[optB88-vdW] Hf4CoP in P4/mcc, -0.75% uniaxial strain along [001]: density of states within about 0.4 eV of the Fermi energy = 0.870 states/eV per atom
[PBEsol] Al₂Ge₄La₂Sr in P1, No. 1, P1 configuration: density of states within about 0.4 eV of the Fermi energy = 0.437 states/eV per atom, E − E(Cm ordering) = -8.720 meV atom⁻¹
[LDA] KO₈S₂V in C2/m, No. 12: density of states within about 0.4 eV of the Fermi energy = 0.288 states/eV per atom, spin polarization around the Fermi energy = 100 %, maximum local spin moment = 1.825 μB
[LDA] Co₂Ge₃Pt₅Si in P3m1, No. 156: density of states within about 0.4 eV of the Fermi energy = 0.546 states/eV per atom